First-principles data

Task: estimate the PBEsol result for a (110)-oriented Hf2IrNZr surface (space group Cmcm) (6.2 Å thick film).
Answer: vacuum work function 3.1 eV

Q: What does LDA give for a (100)-oriented Sc3SeSi surface (space group P21/m) (14.9 Å thick film)?
A: The vacuum work function is 3.3 eV.

Q: What does r²SCAN give for MgRh3In2 (space group Cmmm)?
A: The calculated VBM–CBM gap is 0.0 eV.

Task: estimate the HSE06 result for cobalt replacing nickel in weberite F7FeNa2Ni (substitution level 1/4) (remark: not the ground state; doubtful).
Answer: calculated largest gap near EF 2.412 eV

Q: What does r²SCAN give for gold replacing mercury (site 1 of 3) in BeHg5Te6 (space group Cm) (substitution level 1/15)?
A: The length of lattice vector a is 7.794 Å, the lattice parameter b is 13.58 Å, the c-axis lattice parameter is 7.819 Å, the average nearest-neighbor distance at the 4-coordinate dopant site is 2.719 Å and the change in average atomic volume is -1.034 %.

Q: What does LDA give for a neutral sodium vacancy defect in CsHgNaS2 (space group C2/m) (30-atom cell, chemical potentials of the pure elements) (remark: doubtful: it includes the strain energy of another functional's geometry)?
A: The energy of formation is 3.3 eV.

Q: What does r²SCAN give for cesium replacing barium (14-fold site) in Ba5Bi3 (space group P63/mcm) (substitution level 1/20)?
A: The substitution energy is 0.7 eV.

Q: What does r²SCAN give for a neutral platinum vacancy defect in Fe3Pt (space group Pm-3n) (32-atom simulation cell)?
A: The average outward displacement of the defect's nearest neighbors is -0.043 Å and the max. displacement of host atoms is 0.045 Å.

Q: What does PET-MAD-S 1.6 (machine-learned potential) give for a neutral barium vacancy defect in AsBaCu (space group P63/mmc) (24-atom cell, chemical potentials of the pure elements)?
A: The energy of formation is 3.8 eV.

Q: What does r2SCAN+rVV10 give for a (11-20)-oriented Al2CuNi2 surface (space group P3m1) (4.0 Å thick film) (remark: doubtful)?
A: The density of states within about 0.2 eV of the Fermi energy is 0.588 states/eV per atom.

Q: What does r2SCAN+rVV10 give for GeInSbTe4 (space group R3m) (remark: doubtful: the gap is so narrow that the bands may be inverted)?
A: The direction-averaged hole mass mh (harmonic mean) is 0.272 m0.

Q: What does PET-OMat-S (machine-learned potential) give for V6CoRh (space group Pm-3)?
A: The formation enthalpy is -0.2 eV atom⁻¹.